{"formula": "MgLaSn", "sg": "P6_3/mmc", "case": "substitutional bismuth impurity at the tin site, 1 in 12", "xc": "HSE06", "remark": "doubtful: it includes the strain energy of another functional's geometry", "energy of substitution [eV]": -0.17}
{"formula": "ordered In0.5Ga0.5As0.5Sb0.5", "sg": "P-4m2", "case": "substitutional selenium impurity at the arsenic site (next to 4 Ga), 1 in 8", "xc": "r2SCAN+D3(BJ)-ATM", "remark": "doubtful", "energy of substitution [eV]": 0.05}
{"formula": "Be2GeSiP4", "sg": "I-4", "case": "S substituting for P, 1 in 16", "xc": "revTPSS", "remark": "doubtful: it includes the strain energy of another functional's geometry", "energy of substitution [eV]": 0.32}
{"formula": "Ba2Au4ZnGa3", "sg": "C222", "case": "substitutional silicon impurity at the gallium site (4-fold site), 1 in 9", "xc": "optPBE-vdW", "remark": "doubtful: it includes the strain energy of another functional's geometry", "energy of substitution [eV]": 0.34}
{"formula": "MoPt2-type WPt2", "case": "substitutional silver impurity at the tungsten site, 1 in 9", "xc": "HSE06", "remark": "doubtful", "energy of substitution [eV]": 1.88}
{"formula": "Sc2IrAg", "sg": "P4/mmm", "case": "substitutional indium impurity at the iridium site, 1 in 8", "xc": "PBEsol", "energy of substitution [eV]": 0.85}
{"formula": "ZrI2Cl", "sg": "Amm2", "case": "S substituting for I (site 2 of 3), 1 in 16", "xc": "LDA", "remark": "doubtful: it includes the strain energy of another functional's geometry", "energy of substitution [eV]": -0.54}
{"formula": "RuSi4P4", "sg": "P1", "case": "substitutional tin impurity at the silicon site (site 2 of 4), 1 in 16", "xc": "r2SCAN+rVV10", "remark": "doubtful: the cell isn't fully relaxed", "energy of substitution [eV]": 0.89}
{"formula": "rocksalt magnesium selenide", "case": "substitutional nickel impurity at the magnesium site, 1 in 27", "xc": "HSE06", "energy of substitution [eV]": 1.81}
{"formula": "InAl2N2As", "sg": "Cm", "case": "C substituting for N (site 1 of 4), 1 in 12", "xc": "HSE06", "energy of substitution [eV]": 2.33}
{"formula": "Y8BTe4S3", "sg": "R-3m", "case": "substitutional selenium impurity at the sulfur site, 1 in 6", "xc": "r2SCAN", "energy of substitution [eV]": 0.52}
{"formula": "dimagnesium germanide", "sg": "P31m", "case": "substitutional lithium impurity at the magnesium site (4-fold site), 1 in 18", "xc": "PBEsol", "energy of substitution [eV]": -0.20}
{"formula": "FeIr3", "sg": "Pm-3m", "case": "substitutional cadmium impurity at the iron site, 1 in 8", "xc": "r2SCAN", "remark": "doubtful", "energy of substitution [eV]": 1.48}
{"formula": "SrCa11", "sg": "P4/mmm", "case": "substitutional yttrium impurity at the calcium site (site 3 of 5), 1 in 22", "xc": "AM05", "remark": "doubtful: it includes the strain energy of another functional's geometry", "energy of substitution [eV]": 0.41}
{"formula": "HgZnSe2", "sg": "P-4m2", "case": "Br substituting for Se, 1 in 16", "xc": "PBEsol", "energy of substitution [eV]": 0.30}
{"formula": "Zr5RuSb3", "sg": "P6_3/mcm", "case": "substitutional lead impurity at the antimony site, 1 in 12", "xc": "r2SCAN+SOC", "remark": "doubtful: it includes the strain energy of another functional's geometry", "energy of substitution [eV]": 0.63}
{"formula": "La3ScO6", "sg": "Cmc21", "case": "H substituting for O (site 1 of 4), 1 in 24", "xc": "MACE-MPA-0 (machine-learned potential)", "energy of substitution [eV]": 4.85}
{"formula": "ordered In0.75Ga0.25Se", "sg": "R3m", "case": "substitutional bismuth impurity at the selenium site (site 3 of 4), 1 in 16", "xc": "r2SCAN+D3(BJ)-ATM", "remark": "doubtful: it includes the strain energy of another functional's geometry", "energy of substitution [eV]": 1.94}
{"formula": "ordered In0.2Ga0.8As0.8Sb0.2", "sg": "Imm2", "case": "substitutional tellurium impurity at the antimony site, 1 in 5", "xc": "HSE06", "remark": "doubtful", "energy of substitution [eV]": 0.49}
{"formula": "B6P5As", "sg": "Cm", "case": "substitutional selenium impurity at the phosphorus site (site 2 of 5), 1 in 10", "xc": "r2SCAN+rVV10", "remark": "doubtful: it includes the strain energy of another functional's geometry", "energy of substitution [eV]": 2.47}
{"formula": "GeS2", "sg": "Fdd2", "case": "Rh substituting for Ge (site 2 of 2), 1 in 12", "xc": "HSE06", "energy of substitution [eV]": 1.61}
{"formula": "UFe2P2", "sg": "I4/mmm", "case": "substitutional zirconium impurity at the uranium site, 1 in 5", "xc": "PBEsol", "energy of substitution [eV]": -0.99}
{"formula": "YTlSSe", "sg": "P63mc", "case": "P substituting for Se, 1 in 8", "xc": "LDA", "remark": "doubtful: it includes the strain energy of another functional's geometry", "energy of substitution [eV]": 2.33}
{"formula": "ZrMnFeP2", "sg": "I-4m2", "case": "substitutional scandium impurity at the zirconium site, 1 in 5", "xc": "HSE06", "energy of substitution [eV]": -0.17}